Simulation summary

1. clean GaAs(110), recoil ejection of As from the surface, 10.06 eV recoil of the topmost As atom (3 As-Ga bonds to the surface) at 50° to the outward normal, random open azimuth, 1.35 nm² supercell, 0 K, one trajectory: r2SCAN molecular dynamics E_kin,⊥ of the As atom at 139.68 fs 0.98 eV, E_kin,⊥ of the As atom at 175.7 fs 0.73 eV